| compound | symmetry | theory | result |
|---|---|---|---|
| BaMgInGe2 | #119 | r2SCAN | Ba-5d N(E_F) per eV per Ba atom 0.34; In-5s N(E_F) per eV per In atom 0.071; In-5p N(E_F) per eV per In atom 0.22; Ge-4s N(E_F) per eV per Ge atom 0.071; Ge-4p N(E_F) per eV per Ge atom 0.41 |
| Cs2Sr2PuO6 | #12 | r2SCAN+U | volume 21.4 A^3/atom |
| KMnVS3 | Cmcm | r2SCAN | energy separation to the next valence band of the same spin 0.39 eV |
| Na3Y2(BO3)3 | #38 | r2SCAN | heat of formation -2.88 eV per atom |